crystal  system  functional  remark  adsorption energy E_ads (negative = exothermic) [eV]
SiH2(NMe2)2 adsorbed on bare monoclinic HfO2(-111)  coverage 0.76 per nm², intact  rev-vdW-DF2//r²SCAN+rVV10  not checked against measurements  -1.90
CoCp(CO)2 adsorbed on bare α-quartz SiO2(0001), closed by siloxane bridges  non-dissociative adsorption, θ = 0.70 nm⁻²  rev-vdW-DF2//r²SCAN+rVV10  not checked against measurements  -0.44
HI adsorbate on a hydroxylated α-Al2O3(0001) surface with a bridging OH coverage of 15.3 per nm²  non-dissociative adsorption, θ = 0.73 nm⁻²  ωB97M-V//r²SCAN+rVV10  not checked against measurements; at best metastable, as a reacted form is lower in r2SCAN+rVV10  -0.43
CH3 on the 2×1 reconstructed Si(100) surface terminated by one H per dimer atom  non-dissociative adsorption, θ = 0.85 nm⁻²  RPBE-D3//r²SCAN+rVV10  not checked against measurements; at best metastable, as a reacted form is lower in r2SCAN+rVV10; a bond of the surface opens  -1.07